Calculated properties

r²SCAN+U run on BaYCuFeO5 (101) surface (space group P4mm) finished: specific surface energy = 1.08 J/m2
r²SCAN run on Ti4ZnN2 (023) surface (space group Cmcm) finished: specific surface energy = 2.17 J/m2
r²SCAN run on Sm4AsS3 (space group C2/m), (31-1) surface finished: specific surface energy = 0.69 J/m2
r²SCAN run on Bi2FeO5 (1-10) surface (space group P1) finished: specific surface energy = 0.40 J/m2
r²SCAN run on Hf5Zn4 (101) surface (space group I4/mmm) finished: specific surface energy = 2.10 J/m2
r²SCAN run on CsRb2Na2SiP3 (001) surface (space group Cmce) finished: specific surface energy = 0.11 J/m2
r²SCAN run on TaNbMn4Sn2 (113) surface (space group P4/mmm) finished: specific surface energy = 1.51 J/m2
r²SCAN+rVV10 run on Fr2Nd2MgCdPo6 (11-21) surface (space group P3m1) finished: specific surface energy = 0.44 J/m2
r²SCAN run on α-CsHF2 (213) surface (space group I4/mcm) finished: specific surface energy = 0.21 J/m2
r²SCAN run on Hf4N3 (10-11) surface (space group R3m) finished: specific surface energy = 2.03 J/m2
r²SCAN run on ZrNb3Mn4Si4 (112) surface (space group Pm) finished: specific surface energy = 2.22 J/m2
r²SCAN run on Fe7As17 (10-1) surface (space group C2/m) finished: specific surface energy = 0.87 J/m2
r²SCAN run on Cs4PH2I3 (101) surface (space group Fmm2) finished: specific surface energy = 0.14 J/m2
r²SCAN+rVV10 run on Zr3Co2Pd2In2Sb (001) surface (space group I-4m2), another termination finished: specific surface energy = 1.67 J/m2
r²SCAN run on KNaTc2O6 (311) surface (space group Fm-3m) finished: specific surface energy = 0.92 J/m2
r²SCAN run on PdGeO4 (110) surface (space group Cmmm) finished: specific surface energy = 1.49 J/m2
r²SCAN+D4 run on Nb2VS9 (space group P21/m), (101) surface finished: specific surface energy = 0.32 J/m2
r²SCAN run on LuRu3B2 (space group P6/mmm), (10-10) surface finished: specific surface energy = 2.33 J/m2
r²SCAN run on Nb2V4O9 (01-12) surface (space group P3c1) finished: specific surface energy = 1.41 J/m2
r²SCAN+U run on inverse spinel MnFe2O4 (110) surface (space group P4_122) finished: specific surface energy = 1.10 J/m2
r²SCAN run on Sc2NiCu (space group Amm2), (110) surface, no spin finished: specific surface energy = 1.44 J/m2
r²SCAN+rVV10 run on ZnInAsTe (01-18) surface (space group R3m) finished: specific surface energy = 0.58 J/m2
r²SCAN+rVV10 run on TaOI2Cl (20-1) surface (space group C2/m) finished: specific surface energy = 0.11 J/m2
r²SCAN run on Fe5Si3 (space group Pbam), (041) surface finished: specific surface energy = 1.71 J/m2
r²SCAN run on TaMn2Fe6 (space group I41/amd), (100) surface finished: specific surface energy = 2.36 J/m2
r²SCAN run on KSrTiRuO6 (space group Pmmm), (210) surface (remark: may be polar) finished: specific surface energy = 1.15 J/m2
r²SCAN+rVV10 run on Li2SnTe3 (space group Cmc21), (100) surface finished: specific surface energy = 0.27 J/m2
r²SCAN+rVV10 run on BiPaCl8 (011) surface (space group Pnma) finished: specific surface energy = 0.14 J/m2
r²SCAN run on NbVMn6 (space group P4/mmm), (112) surface finished: specific surface energy = 1.73 J/m2
r²SCAN+rVV10 run on NaSrMgBiTe (space group P4/nmm), (110) surface finished: specific surface energy = 0.58 J/m2
r²SCAN run on K3NaAg4(NO3)4F4 (100) surface (space group P1) finished: specific surface energy = 0.28 J/m2
r²SCAN run on BeB9O13(OH)3 (100) surface (space group P1) finished: specific surface energy = 0.44 J/m2